Ba₃SrSi₂ (space group #26) | r²SCAN | mean phonon frequency (Ba): 72 cm-1 | mean phonon frequency (Sr): 78 cm-1 | mean phonon frequency (Si): 175 cm-1
CuInGeS₄ (space group #82) | r²SCAN | mean phonon frequency (Cu): 113 cm-1 | mean phonon frequency (In): 123 cm-1 | mean phonon frequency (Ge): 207 cm-1 | mean phonon frequency (S): 258 cm-1
fluorite-type AuIn₂ | r²SCAN | mean phonon frequency (Au): 81 cm-1 | mean phonon frequency (In): 102 cm-1
WAl₄ (space group #8) | r²SCAN | mean phonon frequency (W): 148 cm-1 | mean phonon frequency (Al): 271 cm-1
BiGaTeO6 (space group P312) | r²SCAN | mean phonon frequency (Bi): 91 cm-1 | mean phonon frequency (Ga): 235 cm-1 | mean phonon frequency (Te): 257 cm-1 | mean phonon frequency (O): 447 cm-1
ZnGa2SiAs4 (space group I-42m) | r²SCAN | mean phonon frequency (Zn): 152 cm-1 | mean phonon frequency (Ga): 176 cm-1 | mean phonon frequency (Si): 341 cm-1 | mean phonon frequency (As): 186 cm-1
FeTaTe₃ (space group #11) | r2SCAN+rVV10 | mean phonon frequency (Fe): 191 cm-1 | mean phonon frequency (Ta): 118 cm-1 | mean phonon frequency (Te): 118 cm-1
SnNbS₂ (space group #194) | r²SCAN | mean phonon frequency (Sn): 66 cm-1 | mean phonon frequency (Nb): 214 cm-1 | mean phonon frequency (S): 296 cm-1
ScAlCO (space group P63mc) | r²SCAN | mean phonon frequency (Sc): 266 cm-1 | mean phonon frequency (Al): 395 cm-1 | mean phonon frequency (C): 597 cm-1 | mean phonon frequency (O): 440 cm-1
Si3C (space group P-4m2) | r²SCAN | mean phonon frequency: 417 cm-1 | Debye temperature of the mean phonon frequency: 801 K | widest phonon gap: 0 cm-1 | zero point energy: 77.6 meV/atom | isochoric specific heat at 298 K: 0.734 J/(g K)
Ho₂Cu(SO₄)₂(TeO₃)₂ (space group #2) | r²SCAN | mean phonon frequency (Ho): 130 cm-1 | mean phonon frequency (Cu): 207 cm-1 | mean phonon frequency (Te): 187 cm-1 | mean phonon frequency (S): 686 cm-1 | mean phonon frequency (O): 480 cm-1
SrCoIrO₆ (space group #149) | r2SCAN+U | mean phonon frequency (Sr): 120 cm-1 | mean phonon frequency (Co): 324 cm-1 | mean phonon frequency (Ir): 187 cm-1 | mean phonon frequency (O): 445 cm-1